DFT results

According to HSE06+D3(BJ), a neutral copper interstitial in CuN₃C₃H₄Cl (P1̄, #2) (24-atom supercell, referenced to the pure elements) (remark: doubtful: it includes the strain energy of another functional's geometry) has a defect formation energy of 2.80 eV.